We ran N12 on a (001) slab of Sc<sub>2</sub>Se<sub>3</sub> [Fddd] (11.4 Å film) and found that its ionization potential (IP) is 5.05 eV.
When the (110) surface of β-cristobalite-type GeO2 [I-42d] (9.0 Å film) is calculated with PBE0@PBE, the ionization potential (IP) is 9.91 eV.
When Ti<sub>3</sub>Se<sub>4</sub> [C2/m] is calculated with OFR2, the near-Fermi-level density of states (DOS, window half-width ≈ 0.2 eV) is 0.874 states/eV per atom.
When a (100) slab of BPSe<sub>4</sub> [I-4] (5.6 Å film) is calculated with HSE06 hybrid DFT, the electron affinity (EA) is 4.03 eV.
When ScHf<sub>3</sub>Zr<sub>2</sub> [P-62m] is calculated with optB88-vdW, the near-Fermi-level density of states (DOS, window half-width ≈ 0.4 eV) is 0.925 states/eV per atom.
We ran r2SCAN+rVV10 on a (010) slab of Sc<sub>6</sub>Zn<sub>5</sub>Sn [Cmmm] (7.1 Å film) and found that its surface formation energy is 1.63 J m-2.
We ran DFT (PBEsol) on LiMg<sub>2</sub>ScTe<sub>4</sub> [Fmm2] and found that its volume is 33.0 Å^3/atom.
We ran HISS on a (110) slab of FeF<sub>2</sub> [C2/m] (6.5 Å film) (remark: not the ground state) and found that its maximum local spin moment is 3.597 μ_B.
We ran BEEF-vdW on a (100) slab of Hf<sub>2</sub>Nb<sub>3</sub>TiC<sub>6</sub> [C2/m] (14.3 Å film) and found that its work function φ is 3.82 eV.
We ran optB88-vdW on neutral Hf<sub>Nb</sub> in Hf<sub>3</sub>NbC<sub>2</sub>Si<sub>2</sub> [P3m1] (32-atom cell) and found that its near-Fermi-level density of states (DOS, window half-width ≈ 0.4 eV) is 0.393 states/eV per atom.
When ordered Cs<sub>0.5</sub>Rb<sub>0.5</sub>S [Imm2] is calculated with DFT (PBEsol), the Hill shear modulus is 4.64 GPa, the Hill-averaged Young's modulus is 12.60 GPa, the ν<sub>H</sub> is 0.357, the longitudinal wave speed c<sub>L</sub> in a polycrystal is 2.628 km s⁻¹, the v<sub>t</sub> (polycrystal) is 1.238 km s⁻¹ and the Debye temperature from elastic constants is 122.6 K.
When a (11-20) slab of MgCd<sub>2</sub>ZnSe<sub>4</sub> [P3m1] (8.4 Å film) is calculated with HSE06 hybrid DFT, the electron affinity (EA) is 3.72 eV.
We ran M06-2X on Fe substituting for Ti in Mg2TiO4 [P4122] (1 in 4) and found that its theoretical electronic gap between occupied and empty levels is 5.727 eV, its total magnetic moment per cell is 2 μ_B and its maximum local spin moment is 2.333 μ_B.
We ran HSE06 hybrid DFT on Ir<sub>W</sub> in WRh<sub>3</sub> [P6<sub>3</sub>/mmc] (1 in 6) and found that its near-Fermi-level density of states (DOS, window half-width ≈ 0.4 eV) is 0.677 states/eV per atom.
When neutral Al<sub>Pt</sub> in CoPt<sub>2</sub>Al<sub>4</sub> [R-3m] (28-atom cell, from the pure elements) is calculated with PET-OMat-S (machine-learned potential), the E<sub>form</sub> is 3.06 eV.
When a (100)-oriented film of Ba<sub>2</sub>Cu<sub>2</sub>O<sub>3</sub> (about 13 Å thick (on the ordered crystal's own axes)) is calculated with HISS, the electron affinity (EA) is 1.11 eV.
We ran r2SCAN meta-GGA on neutral V<sub>C</sub> (site 2 of 2) in Ti<sub>5</sub>NbC<sub>2</sub>N<sub>4</sub> [P3m1] (48-atom cell) (remark: doubtful: the cells may differ in a second way, such as a distortion that only some of them made, so their differences needn't come from the stated change) and found that its largest displacement of a host atom is 0.109 Å.
We ran MACE-MPA-0 (machine-learned potential) on Ca3Ag2Zn [P4/mmm] and found that its formation energy from the elements is -0.30 eV/atom.
When Ni substituting for V in SrVO2H [P4/mmm] (1 in 8) is calculated with DFT (PBEsol) (remark: doubtful), the ΔE<sub>sub</sub> is 2.01 eV.
We ran DFT (PBEsol) on P<sub>Se</sub> in Y<sub>4</sub>TeSe<sub>2</sub> [R-3m] (12.5% P) and found that its near-Fermi-level density of states (DOS, window half-width ≈ 0.4 eV) is 0.607 states/eV per atom.
We ran HSE06 hybrid DFT on neutral As<sub>P</sub> (site 2 of 3) in ordered InP<sub>0.375</sub>As<sub>0.625</sub> [R3m] (48-atom cell) and found that its theoretical largest energy gap near the Fermi level is 0.642 eV and its theoretical electronic gap between occupied and empty levels is 0.642 eV.
When YScSe2 [P-3m1] is calculated with PET-OMat-S (machine-learned potential), the bulk modulus K is 79 GPa.
When a (11-20) slab of Ru<sub>2</sub>CoNi [R-3m] (7.8 Å film) is calculated with DFT (PBEsol), the work function φ is 4.58 eV.
When WPt<sub>3</sub>Cu<sub>2</sub> [P4/mmm] is calculated with DFT-LDA, the formation energy from the elements is -0.22 eV/atom.
We ran HSE06 hybrid DFT on the (100) surface of Ti2ZnAl3 [Cmmm] (5.8 Å film) (remark: doubtful: it includes the strain energy of another functional's geometry) and found that its surface formation energy is 1.99 J m-2.
We ran DFT-LDA on the (11-20) surface of HgZn3S3Te [P3m1] (10.0 Å film) and found that its ionization potential (IP) is 5.50 eV.
We ran BEEF-vdW on a (010) slab of Ba<sub>3</sub>Cu<sub>2</sub>O<sub>5</sub> [Immm] (6.1 Å film) and found that its electron affinity (EA) is 3.27 eV.
We ran WC on Sn<sub>Mo</sub> in wolframite-type ZnMoO<sub>4</sub> (1 in 4) and found that its total magnetic moment per cell is 2 μ_B and its maximum local spin moment is 0.646 μ_B.
We ran HSE06+D3(BJ) on a neutral Se interstitial in ZrReSe4 [P-1] (36-atom cell, from the pure elements) (remark: doubtful: it includes the strain energy of another functional's geometry) and found that its E<sub>form</sub> is 0.92 eV.
We ran AM05 on Ge substituting for Pb (3-fold site) in Pb3O4 [P42/mbc] (1 in 12) and found that its theoretical largest energy gap near the Fermi level is 0.658 eV and its theoretical electronic gap between occupied and empty levels is 0.658 eV. In experiments on undoped Pb3O4 (red lead, P42/mbc), the band gap is 2.25 eV.
When a (110) slab of Cu<sub>8</sub>Sn [I4/mmm] (11.0 Å film) is calculated with DFT-LDA, the near-Fermi-level density of states (DOS, window half-width ≈ 0.2 eV) is 0.327 states/eV per atom.
We ran HSE06 hybrid DFT on Al<sub>Si</sub> in Hf<sub>2</sub>ZrSiC<sub>4</sub> [P3m1] (1 in 4) (remark: doubtful: it includes the strain energy of another functional's geometry) and found that its ΔE<sub>sub</sub> is 0.54 eV.